[PBEsol] HfGeSi2O8 in Pmm2, no. 25, 2 + 2 superlattice: density = 6.404 g/cm^3, nearest-neighbor distance averaged over all atoms = 1.808 Å, unit cell dimension a = 6.247 Å, cell length b = 6.256 Å, lattice constant c = 5.777 Å, Ge–neighbour distance averaged over the 6 closest atoms = 1.916 Å
[vdW-DF-cx] Sc2AlGaN4 (scandium aluminum gallium nitride) in P4/mmm, no. 123, 1 + 1 superlattice (remark: doubtful: the gap is so narrow that the bands may be inverted): electron effective mass = 0.29 m_e
[HSE06] InAlAs2 (indium aluminum arsenide) in R3m, no. 160: calculated bandgap energy = 1.2 eV
[SevenNet-0 (machine-learned potential)] Rh2SiGe in Pmc2_1, no. 26, 1 + 1 superlattice: mean atomic volume = 15 A^3/atom
[GLLB-SC] Mo4SeTe7 in Pm: calculated bandgap energy = 1.1 eV
[r²SCAN] TaAs2 in I4/mmm: density of states N(E) averaged over approximately EF ± 0.4 eV = 0.439 states/eV per atom
[HSE06@PBE] InS (indium sulfide), sheet: E_vac − E_CBM = 4.2 eV
[MACE-MPA-0 (machine-learned potential)] Y2Fe2CuNi6Pt in P-6m2, 1 + 1 superlattice: G_VRH = 65.25 GPa, VRH Young's modulus = 171.4 GPa, elastic stiffness c11 = 230.2 GPa, elastic stiffness c12 = 109.0 GPa, elastic stiffness c13 = 104.3 GPa, elastic stiffness c33 = 288.3 GPa
[PBE] CoPd intermetallic in P-3m1, no. 164, 3 + 3 superlattice: density = 10.32 g/cm^3, nearest-neighbor distance averaged over all atoms = 2.558 Å, unit cell dimension a = 2.673 Å, lattice constant c = 12.89 Å, Pd–neighbour distance averaged over the 12 closest atoms = 2.722 Å, Co–neighbour distance averaged over the 12 closest atoms = 2.599 Å
[PET-OMAD-S (machine-learned potential)] MgZnHgTe3 (magnesium zinc mercury telluride) in Imm2, no. 44: mean atomic volume = 32 A^3/atom
[rVV10] GaSe, sheet, two layers, turned 180°, Se over Ga: calculated bandgap energy = 1.4 eV
[r²SCAN] HfMoV2O8 in C222, 1 + 1 superlattice: calculated bandgap energy = 0.0 eV
[PET-OMat-S (machine-learned potential)] TaTiNb2C2 (tantalum titanium niobium carbide) in P3m1, no. 156, 1 + 1 superlattice: mean atomic volume = 14 A^3/atom
[r²SCAN] CsLaHfZrO6 in Amm2, no. 38, 2 + 2 superlattice: calculated bandgap energy = 3.6 eV
[PET-OMat-S (machine-learned potential)] Ga2AlInN2As2 in P3m1, no. 156, 2 + 2 superlattice: mean atomic volume = 18 A^3/atom
[PBEsol] Ca3La3Pb2 intermetallic in R-3m, no. 166, 1 + 1 superlattice: density = 6.298 g/cm^3, nearest-neighbor distance averaged over all atoms = 3.490 Å, unit cell dimension a = 6.980 Å, lattice constant c = 17.83 Å, Ca–neighbour distance averaged over the 12 closest atoms = 3.540 Å, La–neighbour distance averaged over the 12 closest atoms = 3.540 Å
[PBE] Ga2PSb in P-4m2, no. 115: unit cell dimension a = 4.138 Å, lattice constant c = 5.879 Å, density = 4.820 g/cm^3, nearest-neighbor distance averaged over all atoms = 2.496 Å, P–neighbour distance averaged over the 4 closest atoms = 2.451 Å
[PBE] HfTiSiGe in Pm: calculated bandgap energy = 0.0 eV
[PBEsol] HfZrO4 (hafnium zirconium oxide) in I-4m2, no. 119, 1 + 1 superlattice: density = 6.602 g/cm^3, nearest-neighbor distance averaged over all atoms = 2.057 Å, unit cell dimension a = 3.986 Å, lattice constant c = 10.56 Å, Zr–neighbour distance averaged over the 6 closest atoms = 2.092 Å, Hf–neighbour distance averaged over the 6 closest atoms = 2.072 Å
[PBE] Mg2TeSe in P4/nmm, no. 129, 2 + 2 superlattice: electron effective mass = 0.25 m_e
[PBE] Hf2SiGeO8 in I-4, no. 82 (remark: doubtful): hole eff. mass (directional harmonic avg.) = 1.476 m_e
[PBEsol] ZrSnSe2S2 in Cmm2, 2 + 2 superlattice: Se–neighbour distance averaged over the 3 closest atoms = 2.656 Å
[PBE] Sc2AlN3 (scandium aluminum nitride) in Immm, no. 71: density = 4.147 g/cm^3, nearest-neighbor distance averaged over all atoms = 2.141 Å, unit cell dimension a = 3.085 Å, cell length b = 4.466 Å, lattice constant c = 9.237 Å, Al–neighbour distance averaged over the 6 closest atoms = 2.149 Å
[PBE] Ti4Ag2LiCu intermetallic in P4mm, no. 99, 1 + 1 superlattice: density = 5.926 g/cm^3, nearest-neighbor distance averaged over all atoms = 2.759 Å, unit cell dimension a = 2.896 Å, lattice constant c = 15.96 Å, Cu–neighbour distance averaged over the 14 closest atoms = 2.934 Å, Li–neighbour distance averaged over the 14 closest atoms = 3.104 Å